Compound; Space group; Method; Exfoliation energy without the dispersion term [meV/Å²]
HfTe3; P21/m; r2SCAN+rVV10; 6.6
PtTe2; P-3m1; r2SCAN+rVV10; 5.8
Ni1 S4 Ta2; P-3m1, No. 164; r2SCAN+rVV10; 4
Ge1 O3 Ti1; R-3, No. 148; r2SCAN+U+rVV10; 2.9
Ga1 O3 Ta1; R-3, No. 148; r2SCAN+rVV10; 4.1
Se3 Ti1; P21/m, No. 11; r2SCAN+D4; 5.7